Simulation summary

## Sc2NiZn in P4/mmm
r²SCAN results
wavelength (dip in reflectance): 600 nm
reflectance (dip in reflectance): 34 %

## La1 S6 Sc4 in Cmcm, No. 63
r²SCAN results
wavelength (dip in reflectance): 540 nm
reflectance (dip in reflectance): 8 %

## Cd2 Dy1 in P6/mmm, No. 191
r²SCAN results
wavelength (dip in reflectance): 500 nm
reflectance (dip in reflectance): 42 %

## Sr3Ru4Sn4 in I-43m
r²SCAN results
wavelength (dip in reflectance): 570 nm
reflectance (dip in reflectance): 39 %

## Ba3 Mg8 Sr1 in R3m, No. 160
r²SCAN results
wavelength (dip in reflectance): 480 nm
reflectance (dip in reflectance): 48 %

## Ca1 Ir1 O3 in P6_322, No. 182
r²SCAN results
wavelength (dip in reflectance): 580 nm
reflectance (dip in reflectance): 10 %

## Pt4 Si3 Sn1 Y2 in P-4m2, No. 115
r²SCAN results
wavelength (dip in reflectance): 700 nm
reflectance (dip in reflectance): 45 %

## C1 Cl1 Gd2 in R-3m, No. 166
r²SCAN results
wavelength (dip in reflectance): 700 nm
reflectance (dip in reflectance): 18 %

## Rh2PdAl8 in P-1
r²SCAN results
wavelength (dip in reflectance): 480 nm
reflectance (dip in reflectance): 47 %

## Hf1 La2 Pt2 Sc1 in Ibam, No. 72
r²SCAN results
wavelength (dip in reflectance): 400 nm
reflectance (dip in reflectance): 38 %

## Hg4 Li1 Mg1 Sc2 in R-3m, No. 166
r²SCAN results
wavelength (dip in reflectance): 540 nm
reflectance (dip in reflectance): 43 %

## Fe4 Ga1 Ta1 in F-43m, No. 216
r²SCAN results
wavelength (dip in reflectance): 460 nm
reflectance (dip in reflectance): 51 %

## Ba1 Ge1 Zn1 in P-6m2, No. 187
r²SCAN results
wavelength (dip in reflectance): 530 nm
reflectance (dip in reflectance): 31 %

## ScTiIrCu in F-43m
r²SCAN results
wavelength (dip in reflectance): 460 nm
reflectance (dip in reflectance): 31 %

## Co2 Nb1 Ti1 in P4/mmm, No. 123
r²SCAN results
wavelength (dip in reflectance): 530 nm
reflectance (dip in reflectance): 49 %

## Ag4 Po1 Se1 in Amm2, No. 38
r²SCAN results
wavelength (dip in reflectance): 610 nm
reflectance (dip in reflectance): 34 %